V_O⁰ in tetragonal Ag₂GaBO₄ (I4̄) was studied in r²SCAN, where its change in net spin moment caused by a single vacancy equals 0.00 μB.

V_Mn⁰ in tetragonal MnCoSi₄ (P4/mmm) was studied in r²SCAN, where its change in net spin moment caused by a single vacancy equals 0.59 μB.

V_Cd⁰ in orthorhombic Rb₂CdSn₂S₄ (Iba2) was studied in r²SCAN, where its change in net spin moment caused by a single vacancy equals 2 μB.

V_O⁰ in cubic pyrochlore yttrium pyrogermanate was studied in GGA-PBEsol, where its change in net spin moment caused by a single vacancy equals 0.00 μB.

Within r2SCAN+rVV10, V_O⁰ in monoclinic Li₃BiO₄ (P2/c) is found to have a change in net spin moment caused by a single vacancy of 0.00 μB.

V_O⁰ in triclinic Ta₃AsO₁₀ (P1) was studied in r²SCAN, where its change in net spin moment caused by a single vacancy equals 0.00 μB.

V_O⁰ in monoclinic La₂NdCuAl₂O₉ (P2/c) was studied in r²SCAN (remark: 4f moments left out), where its change in net spin moment caused by a single vacancy equals 0.00 μB.

Within r2SCAN+rVV10, V_Se⁰ in monoclinic LiCa₃AlAs₂Se₂ (P2/m) is found to have a change in net spin moment caused by a single vacancy of 0.00 μB.

V_O⁰ in orthorhombic CsTaTeO₆ (Imma) was studied in HSE, where its change in net spin moment caused by a single vacancy equals 0.00 μB.

Within r²SCAN, V_O⁰ in pyrochlore gadolinium pyrogermanate is found to have a change in net spin moment caused by a single vacancy of 0.00 μB.

Within r²SCAN, V_O⁰ in tetragonal NbO(AsO₄) (P4/n) is found to have a change in net spin moment caused by a single vacancy of 0.00 μB.

Within r²SCAN, V_Li⁰ in trigonal LiRh₃Ga₂ (P3̄m1) is found to have a change in net spin moment caused by a single vacancy of 0.00 μB.

V_Mg⁰ in orthorhombic MgZn₂S₃ (Cmc2₁) was studied in r²SCAN, where its change in net spin moment caused by a single vacancy equals 2 μB.

Within r²SCAN, Vac_V⁰ in triclinic Ba₆V₁₂O₃₅(O₂) (P1) is found to have a change in net spin moment caused by a single vacancy of 1 μB.

Within r²SCAN, V_N⁰ in trigonal Zr₆CN (P3̄1c) is found to have a change in net spin moment caused by a single vacancy of 0.00 μB.

Within HSE, V_O⁰ in orthorhombic LaHfNbO₆ (Pna2₁) is found to have a change in net spin moment caused by a single vacancy of 0.00 μB.